DFT results

compound	space group	case	theory	calculated band gap [eV]	measured
AgCdAsS₄	I-4	-	evGW0@r2SCAN	2.76	-
rhombohedral Se	R-3	at 2 GPa	DD-PBE0	1.64	Se (rhombohedral (Se6 rings), R-3) at ambient pressure: band gap 1.9 eV
Ni₂In₂Ge	P-3m1	-	HSE06 hybrid DFT	0.00	-
CuZn₂AlS₄	I-4	-	B3PW91	3.25	-
H₃BOF₄	P-1	-	HSE06+D3(BJ)	10.11	-
ordered Cd₀.₅Zn₀.₅S	Cm	-	BEEF-vdW	1.42	-
scheelite-type yttrium orthovanadate	I4₁/a	(100) in-plane biaxial strain of -2%	rev-vdW-DF2	2.61	unstrained YVO4 (I41/amd): band gap 3.8 eV
ordered AlP₀.₅Sb₀.₅	P3m1	-	mBJ+SOC	0.72	-
Li₂HfI₆	R-3	-	evGW0@r2SCAN	4.10	-
Ca2NiPtN	P4/mmm	-	mBEEF	0.00	-
Sr₂CuZn	R3m	-	HSE06 hybrid DFT	0.00	-
Pd8TeS	P-4	-	HSE12s	0.00	-